Fr₂I₆Th (#164), (101̄0) face, 7.3 Å thin film | HSE06 hybrid DFT | electron affinity χ: 2.04 eV
BiHO₆Se₂ (#36), nanosheet, 3-layer-thick film | rVV10 (remark: doubtful) | electron affinity χ: 2.98 eV
CsPdRbSe₂ (#44), (1 0 0) face, 11.5 Å thin film | HSE06 hybrid DFT | electron affinity χ: 2.14 eV
AlN₂Y (#33), (0 1 0) face, 3.5 Å thin film | HSE06 hybrid DFT | electron affinity χ: 1.62 eV
Al₃AsGaSb₃ (#156), (112̄0) face, 4.3 Å thin film | DFT (PBEsol) | electron affinity χ: 3.85 eV
Br₂ClInSr (#11), (0 1 0) face, 9.4 Å thin film | HSE12+SOC | electron affinity χ: 1.96 eV
BeP2 (P21/c), (001) surface, 10.3 Å film | HSE06 hybrid DFT | electron affinity χ: 4.75 eV
Ge₃Si₂Sn (#36), (0 1 0) face, slab thickness 10.5 Å, H-passivated | HSE12s (remark: doubtful: this k-mesh is coarse for a metal) | electron affinity χ: 3.51 eV
TiMo2S5Se, sheet | HSE06 hybrid DFT (remark: doubtful) | electron affinity χ: 5.79 eV
cesium peroxide (#64), (1 1 0) face, 15.9 Å thin film | r2SCAN+D4 | electron affinity χ: 0.45 eV
Pt₂Se₃Te (#12), nanosheet, 3-layer-thick film | HSE06 hybrid DFT (remark: doubtful: this k-mesh is coarse for a metal) | electron affinity χ: 4.56 eV
Cd₄HgSeTe₄ (#8), (0 1 0) face, 9.1 Å thin film | DFT (PBEsol) | electron affinity χ: 4.08 eV